DFT results

[harmonic transition-state theory on r2SCAN+rVV10//rev-vdW-DF2] CH₂NH* dissociation to CH₂N* + H* on the CoAl(110) surface exposing both Al and Co (remark: the same calculation in rev-vdW-DF2 missed its lab check on barriers; the slab's lower magnetic state isn't used): lg(k_fwd/s⁻¹) at 200 °C = 6.3, lg(k_fwd/s⁻¹) at 300 °C = 7.6, lg(k_fwd/s⁻¹) at 400 °C = 8.5, lg(k_rev/s⁻¹) at 300 °C, site-normalised, unit coverages = 1.5, log10 of the reaction probability per gas-surface collision at 300 °C = 0.0
[rev-vdW-DF2] AlH(hfac) on Ru(0001), hfac: hexafluoroacetylacetonate: largest O-C bond length inside the adsorbate = 1.44 Å, max. C-C bond length (adsorbate) = 1.52 Å, largest C-F bond length inside the adsorbate = 1.37 Å
[r2SCAN-D4//ωB97X-D3(BJ)] the gas-phase dissociation NiCl(OH) → NiCl + OH (remark: not checked against measurements): bond dissociation energy at 0 K = 4.10 eV
[B2GP-PLYP-D3(BJ)//ωB97X-D3(BJ)] gas-phase dissociative electron attachment e⁻ + Ga(CH2Ph)Cl2 → Ga(CH2Ph)Cl⁻ + Cl (remark: not checked against measurements): thermochemical threshold at 0 K = 2.07 eV
[ωB97M-V//ωB97X-D3(BJ)] the gas-phase reaction HfCpCl3 + cyclo[CH2SiH2CH2SiH2] → Hf(CH2SiH2CH2SiH2(cyclo[CHCHCHCHCH]))Cl3, second reactant: a molecular model of a carbosilane ring of two Si; surface modeled: a low-k organosilicate (remark: not checked against measurements; the new group bends back onto the metal, which a surface may not allow): H(products) − H(reactants) at 298 K = 72.9 kJ mol⁻¹, free enthalpy of reaction ΔrG at 100 °C and 1 bar = 138.8 kJ mol⁻¹, free enthalpy of reaction ΔrG at 200 °C and 1 bar = 157.7 kJ mol⁻¹, free enthalpy of reaction ΔrG at 300 °C and 1 bar = 176.6 kJ mol⁻¹, free enthalpy of reaction ΔrG at 400 °C and 1 bar = 195.5 kJ mol⁻¹
[rev-vdW-DF2] CH₃CO* → CH₂CO* + H* on Ir(211) (remark: not checked against measurements): reaction energy for separately adsorbed reactants and products = 0.04 eV
[harmonic transition-state theory on rev-vdW-DF2] reaction SiHCl2* → SiCl2* + H* on Si-terminated ZrSi2(021) (axes c < a < b) (remark: this method missed its lab check on barriers; the barrier may be too low, as DFT didn't follow the whole path): lg(k_fwd/s⁻¹) at 200 °C = 9.0, lg(k_fwd/s⁻¹) at 300 °C = 9.7, lg(k_fwd/s⁻¹) at 400 °C = 10.1, lg(k_rev/s⁻¹) at 300 °C, site-normalised, unit coverages = 6.1
[r2SCAN+rVV10] wz-GaN:Zn,Nb with 8.33% Zn and 4.17% Nb as percentages of all cation sites, fully relaxed, single Ga₄₂Zn₄Nb₂N₄₈ SQS, single domain (remark: not checked against measurements): e33 piezoelectric coefficient = 0.87 C/m², e31 piezoelectric coefficient = -0.42 C/m², e15 piezoelectric coefficient = -0.29 C/m², effective e31 of a clamped film = -0.67 C/m²
[DFT-PBEsol] In-substituted, oxygen-deficient TiO₂ (α-PbO₂ type, 2 Ti replaced and 1 O removed per 8 f.u.), stress-free, lowest-energy arrangement identified (remark: the same calculation in r2SCAN+rVV10 missed its lab check; the α-PbO2-type cell is partly reconstructed; these methods wrongly put other TiO2 phases below rutile; the α-PbO2-type cell's phonons weren't tested): relative phase energy E − E(rutile) = 22.2 meV per formula unit
[DFT (r2SCAN)] amorphous InZnO_x (In/Zn = 1/5), interstitial H (charge 0; with a neutral H atom or a hole on O) (remark: not checked against measurements; a learned potential made the glass; such forms are almost never the stable ones; some sites aren't minima in HSE06; some sites ionize in HSE06): second-moment width √M2 of the whole EPR spectrum from In, Ga and H hyperfine couplings (mean value for 10 sites) = 13.3 mT, minimum standard deviation of the full EPR spectrum due to In, Ga and H hyperfine coupling among 10 sites = 8.3 mT, largest overall EPR linewidth (standard deviation) from In, Ga and H hyperfine interactions across 10 sites = 26.6 mT, standard deviation (1σ) across 10 sites of the overall rms ESR linewidth from In, Ga and H hyperfine coupling = 5.6 mT
[PBE0-D3(BJ) on r2SCAN+rVV10 geometries] amorphous LaAlO3, reaction La-O + NH3 → La-NH2 + H-O of one molecule with one La-O bond, at one 2.33 Å bond picked as typical, with the attacked La bonded to 7 O, and the leaving O to 1 Al and 2 La at angles of 98° and 131° to the bond (remark: not checked against measurements; a learned potential made the glass; other bonds change too; the search is unsure in glasses with a metal): energy of the unreacted molecule adjacent to the bond vs. the isolated molecule and guest-free glass = 1.42 eV
[rev-vdW-DF2] PF₃* dissociation to PF₂* + F* on Si-terminated RhSi(011), a MnP-type structure indexed with b < a < c: breaking P-F bond distance at the TS = 1.81 Å, rigid-slab imaginary frequency at the first-order saddle point, given as a positive number = 129 cm⁻¹, total net Bader charge of the adsorbed species in the TS geometry = -0.30 e, ZPE(TS) − ZPE(reactant state) = -0.04 eV
[HSE06 on r2SCAN geometries] amorphous InGaZnO_x (In/Ga/Zn molar ratio 3/1/2), O atom (bonded to 1 In, 1 Ga and 1 Zn; 1.64 Å from the defect) at interstitial H (charge +1; as a hydroxyl; nearest metals Ga at 2.4 Å, In at 2.6 Å, In at 2.6 Å, Zn at 2.7 Å and In at 2.8 Å) (remark: such values missed their lab check; a learned potential made the glass): nuclear quadrupole coupling constant C_Q of ¹⁷O = 4.42 MHz
[hybrid DFT (HSE06)] polar orthorhombic zirconium(IV) oxide, Zr-site Au: most positive stable charge = 1 e, lowest value of q among the stable charge states = -3 e
[scalar-relativistic MP2] an isolated pair of neutral Ga and Tl atoms, lowest electronic state found, head-on collision, by centre-of-mass energy (remark: not checked against measurements; lacks spin-orbit coupling, which matters here): distance of closest approach r0 at E = 1 eV = 2.024 Å, distance of closest approach r0 at E = 3 eV = 1.887 Å, distance of closest approach r0 at E = 10 eV = 1.663 Å, distance of closest approach r0 at E = 30 eV = 1.426 Å, distance of closest approach r0 at E = 100 eV = 1.161 Å
[optB88-vdW//rev-vdW-DF2] HI adsorbed on Mo(110) with an Br precoverage of 6.2 nm⁻², 1.12 nm² of surface per periodic cell (remark: the same calculation in rev-vdW-DF2 missed its lab check on clean surfaces): ΔE_ads (negative for stable adsorption) = -0.63 eV
[harmonic transition-state theory on rev-vdW-DF2] reaction TaN* → Ta* + N* on N-terminated ε-TaN(10-11) (remark: this method missed its lab check on barriers; the barrier may be far too high, as the path may not begin at the reactant's lowest pose): lg(k_fwd/s⁻¹) at 200 °C = -4.7, lg(k_fwd/s⁻¹) at 300 °C = -1.6, lg(k_fwd/s⁻¹) at 400 °C = 0.6, lg(k_rev/s⁻¹) at 300 °C, site-normalised, unit coverages = 9.3
[PBE0-D3(BJ)//ωB97X-D3(BJ)] gas-phase dissociative ionization e⁻ + AlMe2(dmp) → AlMe2 + dmp⁺ (rearranged) + 2 e⁻, dmp: 3-dimethylaminopropyl (remark: not checked against measurements): thermochemical threshold at 0 K = 9.23 eV
[ωB97M-V//ωB97X-D3(BJ)] gas-phase dissociative attachment (e + AsO₂(OH) → OH⁻ + AsO₂) (remark: not checked against measurements): thermochemical threshold at 0 K = 1.44 eV
[HSE06 on r2SCAN+rVV10 geometries] α-In₂Se₃/α-In₂Se₃ bilayer (top layer fourfold side down, bottom layer fourfold side up, stacking AcBbA BcCaB), P⊥ = 1 GPa, sites bottom → top, anions uppercase (remark: not checked against measurements; a layer's own planes slip at some shifts, so it may keep its form only by symmetry): theoretical electronic band gap = 1.28 eV
[DFT (r2SCAN)] (Mg, Ta) co-doped layered hexagonal AlN with 16.7% Mg and 8.33% Ta on the cation sites, layers held flat, zero external stress, random alloy modelled by one Al₃₆Mg₈Ta₄N₄₈ SQS (remark: not checked against measurements): relative energy (wurtzite phase = 0) = 133.0 meV per formula unit
[DFT (r2SCAN)] zinc-blende SiGe in F-43m, Mn on Si's site, an ordered alloy, net spin 4 μB at charge -1 and 5 μB at charge -2 (remark: such values missed their lab check): Franck–Condon shift dFC in charge state -1, from the geometry of charge state -2 = 0.06 eV, Huang–Rhys S of the final charge state -1 after a vertical transition at the geometry of charge state -2 = 4.5, effective phonon frequency ħΩ for charge state -1 in the -1/-2 configuration coordinate diagram = 13 meV, Franck–Condon shift dFC in charge state -2, from the geometry of charge state -1 = 0.07 eV, Huang–Rhys S of the final charge state -2 after a vertical transition at the geometry of charge state -1 = 5.2, effective phonon frequency ħΩ for charge state -2 in the -1/-2 configuration coordinate diagram = 14 meV
[ωB97M-V//ωB97X-D3(BJ)] dissociation of RhOI into RhI and O in the gas phase (remark: not checked against measurements; unsure, as CCSD(T) disagrees): bond dissociation energy at 0 K = 3.42 eV
[HSE06-D3(BJ)//r2SCAN+rVV10] amorphous MoO₃ with 4.1 OH/nm² (model of the native oxide on Mo), reaction O-H* + MoO2Cl2 → O-MoO2Cl* + HCl at a full inhibitor layer of aniline (bound by aniline + OH* → C6H6N* + H2O; 2.7 per nm²), cell footprint 1.46 nm² (remark: not checked against measurements; from a constrained structure, not a true saddle; one patch of a glass that a learned potential made): TS energy relative to separated reactants = -0.01 eV, energy barrier with respect to the adsorbed state = 0.86 eV, change in transition-state energy on inhibition, inhibited minus uninhibited, most favourable site on each surface = -0.26 eV